Ba2CuF6 (Cmce) by r2SCAN+U -> net moment 0.11 μB per atom
Al2Ti3Zn2 (Cmmm) by r²SCAN -> net moment 0.00 μB per atom
InLa2Sn (Amm2) by r²SCAN -> net moment 0.25 μB per atom
Sc5Al2Bi (I4/mcm) by r²SCAN -> net moment 0.00 μB per atom
Br6NpRb2 (P4/mnc) by r2SCAN+U -> net moment 0.00 μB per atom
Ba4Cu6O13Y2 (Pmmm) by r²SCAN -> net moment 0.00 μB per atom
CrMn2Nb3 (P4/mmm) by r²SCAN -> net moment 0.13 μB per atom
RbCuPuTeSe2 (P21/m) by r2SCAN+rVV10 -> net moment 0.72 μB per atom